Calculated properties

Q: What does rev-vdW-DF2 give for the band of the twist of CH2 bonded to C and N (one mode per cell) at the reacting site before the step O-Hf(NEtMe)(OH)2* + H2O → O-Hf(OH)3* + HNEtMe (earlier: Hf(NEtMe)4 binds at O-H and loses NEtMe as HNEtMe, then H2O replaces the grafted group's NEtMe with OH, releasing HNEtMe (twice)) on Q³ α-cristobalite SiO₂(101) surface (4.9 SiOH nm⁻²) (simulation cell of 1.6 nm²) (remark: not checked against measurements)?
A: The per-cell infrared absorption intensity for light polarized normal to the surface is 2.7 km/mol.